DFT results

Task: estimate the HSE result for F migration by the vacancy mechanism in HfO2 (space group Pca21) (path: the lowest for long-range travel along one line, on O's site, paired with a vacancy of O, charge +3) (remark: the pair may not be bound; not checked against measurements).
Answer: Em 0.57 eV

Task: estimate the r²SCAN result for a Ga atom (bonded to 4 O; 3.71 Å from the defect) (the lower in coupling of 2 such) at interstitial H (charge -1; as H on metal; nearest metals In at 1.9 Å, In at 1.9 Å, Zn at 3.0 Å, Ga at 3.3 Å and In at 3.4 Å) in a-In–Ga–Zn–O with cation ratio In:Ga:Zn = 2:2:1 (remark: such values missed their lab check; a learned potential made the glass; usually not the lowest form at this charge).
Answer: NQCC C_Q for Ga-71 -17.9 MHz and asymmetry parameter η of the electric field gradient tensor 0.56

Task: estimate the B2GP-PLYP-D3(BJ)//ωB97X-D3(BJ) result for the gas-phase ion-pair formation e⁻ + RhCp(C2Me2) → Rh(C2Me2)⁺ + Cp⁻ + e⁻ (C2Me2: 2-butyne) (remark: not checked against measurements; a ground state's spin is unsure).
Answer: thermochemical threshold at 0 K 9.46 eV

Task: estimate the LAK result for NaSn5 (space group P-421m) (r2SCAN structure).
Answer: average Fermi velocity 12.4 ×10⁵ m/s

Q: What does HSE give for an O vacancy holding one H (charge 0; as H on metal; the missing O was bonded to 1 In and 3 Ga; nearest metals Ga at 2.1 Å, In at 2.1 Å, Ga at 2.3 Å, Ga at 2.4 Å and Ga at 3.3 Å) in amorphous In-Ga mixed oxide with a molar In-to-Ga ratio of 1:2 (remark: not checked against measurements; a learned potential made the glass)?
A: The relative energy referenced to the average of the two adjacent charge states (if positive, not stable at any Fermi level) is 0.77 eV.

Task: estimate the r2SCAN+rVV10 result for the ligand transfer F* + Al(CH3)3 → CH3* + AlF(CH3)2, which hands CH3 to a top Y atom (originally bonded to 8 F) on YF3 surface with (010) orientation (cell area 1.66 nm²).
Answer: ZPVE correction to the adsorption energy before reaction 0.06 eV and zero-point energy correction to the reaction energy, from separated reactants to separated products 0.00 eV

Q: What does optB88-vdW//rev-vdW-DF2 give for the reaction RhCl(CO)2* + H* → Rh(CO)2* + HCl* on Al/Rh-terminated RhAl(110) (remark: this method puts whole depositions too far uphill)?
A: The reaction energy at infinite separation of the adsorbed species is 0.72 eV.

Q: What does r2SCAN+rVV10 give for cation-codoped polar orthorhombic ZrO2 containing Gd (12.5% of cation sites) and Ta (12.5% of cation sites) (stress-free, one Zr24Gd4Ta4O64 SQS, homogeneous ferroelectric reversal, oxygen shifting across the cation planes via the Pbcm phase) (remark: not checked against measurements)?
A: The polarisation switching barrier is 116.9 meV per formula unit, the E_reversed − E_initial (dopants fixed in place) is 0.5 meV per formula unit and the ferroelectric polarization Ps along c, half of the total reversal 2P_s is 66.8 μC/cm².

Q: What does rev-vdW-DF2 give for the reaction Ti(NH3)CpCl3* → Ti(HCl)(NH2)CpCl2* on N/Ti-terminated TiN(100) (remark: this method puts whole depositions too far uphill)?
A: The reaction energy at infinite separation of the adsorbed species is 1.16 eV.

Q: What does r2SCAN ΔSCF on HSE06 geometries give for a Zr atom (bonded to 6 O at 2.01 to 2.29 Å; 2.2 Å from the defect's centre; 3.7 Å into the orthorhombic Hf0.5Zr0.5O2 from the interface) at an O vacancy (charge +1; spin moment 1 μB; 3.0 Å into the orthorhombic Hf0.5Zr0.5O2 from the interface) in a stack of o-phase Hf0.5Zr0.5O2(100) on an amorphous SiO2 layer (remark: atoms' shifts narrowly missed their lab check; one small model of the interface; the alloy is an ordered stand-in; the mean of any spin-split line; includes a move of the unpaired electrons, which photoemission may not show)?
A: The ΔEB(Zr 3d) relative to the same atom in the defect-free system is -0.68 eV.

Task: estimate the rev-vdW-DF2 result for Mg in place of one Ir atom 4.4 Å below the Al/Ir-terminated IrAl(110) surface (remark: this method missed its lab check on pure metals).
Answer: reaction energy ΔE for host + Mg(s) → Mg-substituted host + Ir(s) 1.85 eV

Task: estimate the PBE0-D3(BJ)//ωB97X-D3(BJ) result for gaseous Ru(C6H6)(chd) (name: (benzene)(1,3-cyclohexadiene)ruthenium) (remark: not checked against measurements).
Answer: IP_vert 6.75 eV and first adiabatic ionization energy 6.19 eV

Task: estimate the transition-state theory on ωB97M-V//r2SCAN+rVV10 result for the reaction Si2H6(g) + Cl* → SiH3* + SiH3Cl(g) (exchange with a surface group; the two bonds swap partners) at a surface Si atom on chlorine-covered silicon (001) 2×1 surface (surface supercell of 2.36 nm²) (remark: not checked against measurements).
Answer: log10 of the gas-surface reaction rate in s⁻¹ per free site at a reactant gas pressure of 1 Torr and 400 °C -14.8, log10 of the gas-surface reaction rate in s⁻¹ per free site at a reactant gas pressure of 1 Torr and 600 °C -11.0, log10 of the gas-surface reaction rate in s⁻¹ per free site at a reactant gas pressure of 1 Torr and 800 °C -8.6, log10 of the gas-surface reaction rate in s⁻¹ per free site at a reactant gas pressure of 1 Torr and 1000 °C -6.9, log10 of the rate constant in s⁻¹ from the adsorbed state at 400 °C -6.8 and log10 of the rate constant in s⁻¹ from the adsorbed state at 600 °C -2.8

Task: estimate the B3LYP-D4/C-PCM result for the first intermediate in the aqueous cleavage of the Si-N bond of SiF2-NH in the ring SiF2NH(SiH2NH)2 (a cluster model of silicon nitride) by water (3 further explicit waters, in pure water, associative path; at this point: adduct).
Answer: d(Si–N) for the bond to the leaving group 1.725 angstrom, interatomic distance between Si and O in the new bond 1.954 angstrom and ∠(new bond, bond to LG) 86 deg

Task: estimate the transition-state theory on r2SCAN+rVV10 result for the reaction O-H* + MoF6 → O-MoF5* + HF at a full inhibitor layer of ethanol (bound by EtOH + OH* → C2H5O* + H2O; 3.4 per nm²), less one molecule per cell, on non-crystalline SiO2 with 4.1 surface OH groups per square nanometer (1.45 nm² slab cell, gas phase at 10 Pa) (remark: not checked against measurements; one patch of a glass that a learned potential made; the slab has a lower form; with estimated vibrations).
Answer: kB T² d ln k/dT for the reaction from the adsorbed state at 400 °C 0.43 eV, log10 of the prefactor of the reaction from the adsorbed state in s⁻¹ at 400 °C 10.5, log10 of the surface reaction rate constant relative to the adsorbed state, k in s⁻¹, T = 400 °C 7.3, log10 of the rate constant of the reverse reaction in s⁻¹ at 400 °C 12.1 and decadic logarithm of the reaction probability per incident molecule at 400 °C -6.4

Task: estimate the r2SCAN+rVV10 result for initially bare Si0.5Ge0.5(100), with buckled dimers (p(2×2)), after adsorbing 1.6 HCl per nm² (cell area 1.23 nm²) (remark: one random arrangement of the alloy).
Answer: mean Bader charge before modification of surface Si bonded to 1 Cl of the added atoms 0.11 e, mean Bader charge of surface Si bonded to 1 added Cl, after modification 0.91 e, mean bond distance ⟨r⟩ before surface treatment for the surviving backbonds to Ge and Si of a surface Si atom to which the treatment attaches 1 Cl 2.385 angstrom and mean back-bond length after the modification step for surface silicon bearing 1 added Cl (intact bonds to germanium and silicon only) 2.420 angstrom

Q: What does PW6B95-D3(BJ)//ωB97X-D3(BJ) give for the gas-phase reaction HN(CH3)2 + cyclo[OSiH2OSiH2] → CH3N(CH3)SiH2OSiH2OH (second reactant: a molecular model of a siloxane ring of two Si; surface modeled: silica) (remark: not checked against measurements)?
A: The H(products) − H(reactants) at 298 K is -82.3 kJ/mol.

Task: estimate the r²SCAN result for an O atom (bonded to 3 In and 1 Zn; 3.64 Å from the defect) at interstitial H (charge -1; as a hydroxyl; nearest metals Ga at 2.7 Å, In at 2.8 Å, In at 2.8 Å, Zn at 2.9 Å and In at 2.9 Å) in amorphous InGaZnO4 (remark: such values missed their lab check; a learned potential made the glass; it may ionize in a larger cell; metals trap two of the electrons, and in HSE06 such forms are almost never as stable as charge +1).
Answer: nuclear quadrupole coupling constant C_Q of ¹⁷O 2.15 MHz and asymmetry parameter η of the electric field gradient tensor 0.56

Q: What does r2SCAN+rVV10 give for the ligand transfer F* + TiCl4 → Cl* + TiFCl3, which hands Cl to a top Zn atom (originally bonded to 4 F and 1 O) on fluorinated wurtzite ZnO (10-10) surface with an F coverage of 11.9 nm⁻² (cell area 1.34 nm²) (remark: this method missed its lab check on barriers; a higher saddle may lie on the way; a ligand has nearly transferred in the adsorbed state; a lower path may exist; includes a rearrangement after desorption; the barrier may be largely the molecule's release from another site; the saddle covers only part of the step; the surface is metastable, as it has a lower form)?
A: The overall activation energy with desorption included, taken as the largest climb from any state to a later one is 0.96 eV.

Task: estimate the r2SCAN-D4//ωB97X-D3(BJ) result for gas-phase negative ion formation via e⁻ + ZrF(OH)3 → Zr(OH)3⁻ + F (remark: not checked against measurements).
Answer: thermochemical threshold at 0 K 6.48 eV

Task: estimate the r2SCAN+rVV10 result for MoCl5 adsorbed on a full inhibitor layer of pinacolborane (bound by HBpin + H* → BC6H12O2* + H2; 1.7 per nm²), less one molecule per cell, on amorphous Si3N4 with 4.3 NH2 and 4.3 NH per nm² (1.16 nm² cell) (remark: one patch of a glass that a learned potential made; the slab has a lower form).
Answer: nearest-neighbour distance from the molecule's Cl to surface H 2.38 angstrom, nearest-neighbour distance from the molecule's Mo to surface N 2.34 angstrom, precursor Mo height above the top non-hydrogen atom of the undisturbed layer -2.1 angstrom and net Bader charge of the adsorbed molecule -0.43 e

Task: estimate the transition-state theory on r2SCAN+rVV10 result for the reaction RuCpEt(CO)2 → C9H9O2Ru* + H* (by C-H scission; RuCpEt(CO)2 = dicarbonyl(cyclopentadienyl)(ethyl)ruthenium) at a full inhibitor layer of acetylacetone (enol) (bound by Hacac → C5H7O2* + ½ H2; 2.5 per nm²), less one molecule per cell, on bare Ru(0001) (1.57 nm² cell, gas at 10 Pa) (remark: not checked against measurements; with estimated vibrations).
Answer: log10 of the prefactor of the reaction from the adsorbed state in s⁻¹ at 250 °C 11.0, log10 of the surface reaction rate constant relative to the adsorbed state, k in s⁻¹, T = 250 °C 12.4, log10 of the rate constant of the reverse reaction in s⁻¹ at 250 °C 7.5 and decadic logarithm of the reaction probability per incident molecule at 250 °C 0.0

Q: What does r2SCAN+rVV10 give for a C atom (bonded to 3 H and Si; one of 3 alike) of intact adsorbed SiHMe3 on Mo(110)-(2×1) with 0.5 ML of O in threefold hollow sites (surface coverage 0.89 nm⁻²) (remark: at best metastable, as a reacted form is lower)?
A: The C–H bond length is 1.09 angstrom, the C–Si bond length is 1.86 angstrom and the height h above the top non-H atom of the adsorbate-free slab is 2.8 angstrom.

Q: What does DD-RSH-CAM give for a Sn-for-B substitution (SnB) in BN (space group F-43m) (remark: this method missed its lab check on levels)?
A: The zero-phonon line (ZPL) for hole capture at q = 0 is 6.35 eV, the relaxation energy for hole capture in charge state 0 is 0.64 eV, the average phonon energy ⟨ħω⟩ for hole trapping at a defect of charge 0 is 117 meV, the S (Huang–Rhys, lower bound) for h⁺ capture at q = 0 is 5.5, the classical activation energy for non-radiative capture of a hole by the defect with charge 0 is 12.65 eV and the emission peak energy for radiative hole capture in charge state 0 is 5.70 eV.